First-principles data

## L12 ZnPt3, r2SCAN structure
LAK + Boltzmann transport with a constant mean free path results
remark: the same calculation in r2SCAN missed its lab check
Hall carrier density at 295 K from the absolute value of the average Hall coefficient: 9.42 ×10²² cm⁻³
Hall mobility at 295 K normalized to a 1 nm mean free path: 1.00 cm2/V·s

## RuLuB2 (#62), r2SCAN structure, axes b < a < c
r2SCAN + Boltzmann transport with a constant mean free path results
remark: this method missed its lab check
Hall carrier density at 295 K from the absolute value of the average Hall coefficient: 1.57 ×10²² cm⁻³
Hall mobility at 295 K normalized to a 1 nm mean free path: 1.83 cm2/V·s

## SnRhY (#189), r2SCAN structure
PBEsol + Boltzmann transport with a constant mean free path results
remark: the same calculation in r2SCAN missed its lab check; so anisotropic that a polycrystal's value can lie far from the mean
Hall carrier density at 295 K from the absolute value of the average Hall coefficient: 1.52 ×10²² cm⁻³
Hall mobility at 295 K normalized to a 1 nm mean free path: 2.12 cm2/V·s

## ZrOs (Pm-3m), r2SCAN structure
r2SCAN + Boltzmann transport with a constant mean free path results
remark: this method missed its lab check
Hall carrier density at 295 K from the absolute value of the average Hall coefficient: 1.84 ×10²² cm⁻³
Hall mobility at 295 K normalized to a 1 nm mean free path: 1.72 cm2/V·s